DFT results

Cd11In (I41/amd), (211) surface by r2SCAN meta-GGA (remark: perhaps lowered by a distortion) → γ$_{surf}$ 0.51 J m⁻²